Computed values

We ran DFT (PBEsol) on NaWO3 (Pm-3m, #221) and found that its magnetic moment is 0.00 μB per atom.

When CaCN2 (R-3m, #166) is calculated with DFT (r2SCAN), the magnetic moment is 0.00 μB per atom.

We ran DFT (r2SCAN) on PdAu2O4 (I41/a, #88) and found that its magnetic moment is 0.00 μB per atom.

We ran DFT (r2SCAN) on TbLuW2C3 (Cm, #8) (remark: 4f moments left out) and found that its magnetic moment is 0.00 μB per atom.